Calculated properties

[r²SCAN] Al3Sc [Pm-3m], L12 structure, under a constant hydrostatic pressure of 8 GPa, in tension along [111], other stresses relaxed, stress and strain counted from the hydrostatic state: distance between the Al-Al neighbours that the load stretches most (at 12.5% tensile strain) = 3.045 Å, distance between the Al-Al neighbours that the load stretches most (at 15% tensile strain) = 3.093 Å, distance between the Al-Al neighbours that the load stretches most (at 17.5% tensile strain) = 3.140 Å, distance between the Al-Al neighbours that the load stretches most (at 20% tensile strain) = 3.189 Å, distance between the Al-Al neighbours that the load stretches most (at 22.5% tensile strain) = 3.238 Å, distance between the Al-Al neighbours that the load stretches most (at 25% tensile strain) = 3.287 Å
[r²SCAN] PtAl2 [Fm-3m], fluorite structure, (111)[11-2] shear, other stress components relaxed: distance between the Al-Al neighbours that the load stretches most (at 0% shear strain) = 2.949 Å, distance between the Al-Al neighbours that the load stretches most (at 1.4% shear strain) = 2.965 Å, distance between the Al-Al neighbours that the load stretches most (at 3.5% shear strain) = 2.990 Å, distance between the Al-Al neighbours that the load stretches most (at 7% shear strain) = 3.037 Å, distance between the Al-Al neighbours that the load stretches most (at 10.5% shear strain) = 3.091 Å, distance between the Al-Al neighbours that the load stretches most (at 14% shear strain) = 3.163 Å
[r²SCAN] NbAl3 [I4/mmm], D022 structure, under a constant hydrostatic pressure of 4 GPa, in tension along [001], other stresses relaxed, stress and strain counted from the hydrostatic state: distance between the Al-Al neighbours that the load stretches most (at 0% tensile strain) = 2.848 Å, distance between the Al-Al neighbours that the load stretches most (at 1% tensile strain) = 2.862 Å, distance between the Al-Al neighbours that the load stretches most (at 2.5% tensile strain) = 2.883 Å, distance between the Al-Al neighbours that the load stretches most (at 5% tensile strain) = 2.920 Å, distance between the Al-Al neighbours that the load stretches most (at 7.5% tensile strain) = 2.958 Å, distance between the Al-Al neighbours that the load stretches most (at 10% tensile strain) = 2.997 Å